Computed values

[r2SCAN] rock-salt BaO, Cs-on-Ba substitution (Cs_{Ba}), 1/27 substitution: theoretical largest gap near EF = 2.428 eV, theoretical gap between the highest occupied and lowest unoccupied levels = 0.000 eV; vs measured: undoped BaO (Fm-3m): band gap 4.2 eV (single crystal)
[HISS] TbAl2Si2 [No. 164]: theoretical band gap = 0.00 eV
[PET-OMat-S (machine-learned potential)] AgCuHgSiSe4 [No. 82], Ga-on-Hg substitution (Ga_{Hg}), 1/4 substitution: substitutional energy = -0.16 eV
[MACE-MPA-0 (machine-learned potential)] inverse Heusler Mn2FeGa [No. 216]: V/N = 12.3 Å³ per atom
[PBEsol] Hf8C3N4 [No. 12], B-on-C substitution (B_{C}) (site 1 of 2), 1/6 substitution: substitutional energy = 0.93 eV
[r2SCAN+SOC] D019 WIr3, Lu-on-W substitution (Lu_{W}), 1/6 substitution: near-Fermi-level density of states (DOS, window half-width ≈ 0.4 eV) = 0.451 states/eV per atom
[r2SCAN] GaO [No. 92]: V/N = 16.0 Å³ per atom
[r2SCAN+rVV10] Ru2PtNiAl4 [No. 166], (11-20) surface plane, 8.4 Å thick: E_surf = 2.26 J m⁻²
[vdW-DF2] CaBi2S4 [No. 166], freestanding sheet, layer count 2: theoretical smallest direct gap = 1.228 eV
[BEEF-vdW] RuCu, film, in (11-20) orientation,, ~8 Å thick: near-Fermi-level density of states (DOS, window half-width ≈ 0.2 eV) = 1.333 states/eV per atom
[HSE06] K3BAs2 [No. 15]: theoretical smallest direct gap = 2.393 eV
[LDA] La2InGa [P4/mmm], Cu substituting for Ga, 1 in 8 (remark: doubtful: it includes the strain energy of another functional's geometry): substitutional energy = 1.15 eV
[BEEF-vdW] Hf3SSe2Te3 [No. 146], freestanding sheet, 1-layer: cleavage energy Ecl = 0.21 J m⁻²
[AM05] KNa2Ag3P2 [No. 166], neutral vacant K site (Vac_{K}), 32-atom supercell, referenced to the pure elements (remark: doubtful: it includes the strain energy of another functional's geometry): E_f = 1.66 eV
[PBEsol] 2H-AuAlO2 [No. 194]: V/N = 11.1 Å³ per atom
[PBEsol] Fe5Co3Pd2 [No. 123], (101) surface plane, 5.4 Å thick (remark: doubtful: the result may have an error that comes from the set-up or the analysis): largest atomic spin magnetic moment = 3.009 μB
[r2SCAN+rVV10] FeCo3Ni8 [P-31m], Cu substituting for Ni (next to 3 Fe and 9 Ni), 1 in 24: substitutional energy = 0.27 eV
[BEEF-vdW] HfNbN2 [No. 57], (110) surface plane, 8.0 Å thick (remark: doubtful: it includes the strain energy of another functional's geometry): E_surf = 2.43 J m⁻²
[HISS+SOC] TiPtAu [No. 107], (110) surface plane, 4.7 Å thick: theoretical band gap = 0.00 eV
[optB88-vdW] CsLaSTe [R3m], (11-20) surface, 11.2 Å film: electron affinity (EA) = 2.42 eV
[HSE03] Ba2SiSSe3 [P21/m]: theoretical largest gap near EF = 3.096 eV, theoretical gap between the highest occupied and lowest unoccupied levels = 3.096 eV
[optB88-vdW] HfSeTe [No. 12] (remark: doubtful: the average over energy may be far from the value at the Fermi level itself, and can even change the other way): near-Fermi-level density of states (DOS, window half-width ≈ 0.4 eV) = 0.150 states/eV per atom
[r2SCAN] L12 Ni3Ge, (311) surface plane, 4.3 Å thick: average nearest-neighbor distance ⟨dNN⟩ = 2.340 angstrom, vertical distance between the film's topmost and bottommost nuclei = 3.369 angstrom, shortest interatomic distance = 2.316 angstrom
[PET-OMat-S (machine-learned potential)] TaIrGe [F-43m], Co substituting for Ir, 1 in 8: substitutional energy = 0.55 eV